DFT results

C10H12ClNO2 [P-1] by r2SCAN+rVV10 -> field gradient Vzz (N) -10.4 ×10²¹ V/m², field gradient's asymmetry (N) 0.26, quadrupole coupling size (N) 5.12 MHz, highest NQR line (N) 4.17 MHz, field gradient Vzz (Cl) 34.7 ×10²¹ V/m², field gradient's asymmetry (Cl) 0.09
Sc8AsSe3S4 [R-3m] by r²SCAN -> plasma frequency 3.65 eV, rms Fermi velocity 4.47 ×10⁵ m/s, resistivity times mean free path 18.1 ×10⁻¹⁶ Ω m², lowest plasma frequency 3.14 eV, highest plasma frequency 3.89 eV, resistivity times mean free path along best axis 16.2 ×10⁻¹⁶ Ω m²
Ca6Tl5Sn [Cmmm] by r²SCAN -> colour CIELAB (L*) 84, colour CIELAB (a*) 4, colour CIELAB (b*) 16, colour CIELAB (C*) 16
Rb4MgU3O12 [Im-3m] by r²SCAN -> electrons per atom (filled shells, Rb 4p) 5.9, band centre from the valence band top (filled shells, Rb 4p) -8.54 eV, electrons per atom (filled shells, U 6d) 1.7, band centre from the valence band top (filled shells, U 6d) -2.80 eV, electrons per atom (filled shells, U 5f) 2.5, band centre from the valence band top (filled shells, U 5f) -1.61 eV
Na2SmAcTe4 [P2/m] by r2SCAN+rVV10 -> nearest neighbours (Sm–Te) 3.16 Å, nearest neighbours (Na–Te) 3.20 Å, nearest neighbours (Ac–Te) 3.29 Å
Cs5IBr4 [Immm] by r2SCAN+SOC -> valence spin splitting 0.00 meV, valence spin splitting coefficient α 0.00 eV Å, conduction spin splitting 0.00 meV, conduction spin splitting coefficient α 0.00 eV Å
RbTlAgF6 [C2] by r²SCAN -> site moments (Ag) 0.58 μB
Ba2SrAlO [P4/mmm] by r2SCAN+rVV10 -> absorption of a small sphere in water (400 to 700 nm) 28 μm²/μm³, absorption of a small sphere in water (700 to 1350 nm) 8.7 μm²/μm³
CaMg2Au4Ga [R-3m] by r²SCAN -> wavelength (dip in reflectance) 600 nm, reflectance (dip in reflectance) 66 %
Ag2HfS3 [Cmce] by r²SCAN -> mean Bader basin volume (Ag) 18.8 Å³, mean Bader basin volume (Hf) 12.4 Å³, mean Bader basin volume (S) 24.0 Å³
Li3Cr2TiSe6 [C2/m] by r2SCAN shifted to the HSE06 gap -> refractive index at long wavelengths 2.88, electronic permittivity 8.31, refractive index at 589 nm 3.04, birefringence at long wavelengths 0.400, birefringence at 589 nm 0.662, onset of direct absorption at 1 per μm 1.56 eV
ScZrFeNi [P4mm] by r²SCAN -> unscreened plasma energy of free electrons 4.78 eV, least unscreened plasma energy over polarisations 4.43 eV, lowest plasmon 13.82 eV, plasmonic quality −ε1/ε2 at 633 nm 0.01, sunlight absorbed by an opaque piece 43 %, daylight through a 10 nm film 28 %
C6H4CdNO5P [P21/c] by r2SCAN+rVV10 -> electrons per atom (filled shells, N 2p) 3.6, band centre from the valence band top (filled shells, N 2p) -4.33 eV, electrons per atom (filled shells, H 1s) 0.6, band centre from the valence band top (filled shells, H 1s) -6.32 eV, electrons per atom (filled shells, Cd 4d) 10, band centre from the valence band top (filled shells, Cd 4d) -5.94 eV
HfTiNb4 [P-1] by r²SCAN -> mean Bader charge (Hf) 0.63 e, mean Bader charge (Ti) 0.85 e, mean Bader charge (Nb) -0.37 e
CsK2CoO2 [I4/mmm] by r²SCAN -> distance to the next valence band of its spin 0.00 eV
CaMgGe2O6 [C2/c] by r²SCAN -> hole mass (at 4° from [10−1]) 1.1 m_e, hole mass (along b) 6.4 m_e, hole mass (at 30° from the normal to the ab plane) 8.2 m_e
LiAlGeS4 [I-4] by r²SCAN -> field gradient Vzz (S) 14.4 ×10²¹ V/m², field gradient's asymmetry (S) 0.64, quadrupole coupling size (S) 24.1 MHz, highest NQR line (S) 12.9 MHz
Ca4Al3CrSiBO14 [P1] by r2SCAN+U -> elastic constant (C45) -7.1 GPa, elastic constant (C46) -2.7 GPa, elastic constant (C56) 3.0 GPa
YMnSn2 [Pbam] by r²SCAN -> states at Fermi level with spin-orbit coupling 0.45 per eV per atom
Rb2KNpF8 [I-4m2] by r²SCAN -> magnetisation 0.11 T
Na2BaSnS4 [I-42m] by r2SCAN+rVV10 -> mean Bader basin volume (Na) 10.1 Å³, mean Bader basin volume (Ba) 28.2 Å³, mean Bader basin volume (Sn) 17.5 Å³, mean Bader basin volume (S) 35.8 Å³
Mn4FeRh5 [P4/mmm] by r²SCAN -> colour CIELAB (L*) 79, colour CIELAB (a*) -1, colour CIELAB (b*) 4, colour CIELAB (C*) 4
ScAuGa5 [P4/mmm] by r²SCAN -> volume 18.1 Å³/atom
Tl2Hg2PdCl8 [C2/m] by r2SCAN+rVV10 -> distance to the next valence band 0.04 eV
TlAg2RuF8 [P2/m] by r²SCAN -> magnetic moment 0.00 μB/atom
TmNiIn [P-62m] by r²SCAN -> absorption of a small sphere in water (400 to 700 nm) 15 μm²/μm³, absorption of a small sphere in water (700 to 1350 nm) 6.4 μm²/μm³
LaIrSn [Pnma] by r²SCAN -> formation energy -0.87 eV/atom
BaLaIr [P-3m1] by r2SCAN+rVV10 -> plasma frequency 2.96 eV, rms Fermi velocity 4.48 ×10⁵ m/s, resistivity times mean free path 26.0 ×10⁻¹⁶ Ω m², lowest plasma frequency 2.52 eV, highest plasma frequency 3.16 eV, resistivity times mean free path along best axis 23.3 ×10⁻¹⁶ Ω m²
Li2CdI4 [I-4] by r2SCAN shifted to the HSE06 gap+SOC -> refractive index at 589 nm (across c) 2.00, refractive index at 589 nm (along c) 2.01
Ba4PdZn3 [Pmm2] by r²SCAN -> interband ε2 (0.5 eV) 65, interband ε2 (0.75 eV) 40, interband ε2 (1 eV) 29, interband ε2 (1.25 eV) 23, interband ε2 (1.5 eV) 17, interband ε2 (2 eV) 9.3
CuScTeO6 [P42nm] by r²SCAN -> electrons per atom (filled shells, Cu 3d) 8.9, band centre from the valence band top (filled shells, Cu 3d) -3.74 eV, electrons per atom (filled shells, Sc 3d) 1.1, band centre from the valence band top (filled shells, Sc 3d) -3.16 eV, electrons per atom (filled shells, Te 5s) 0.7, band centre from the valence band top (filled shells, Te 5s) -9.78 eV
Cs3Sc3ZrS8 [R-3m] by HSE06 -> calculated band gap 2.30 eV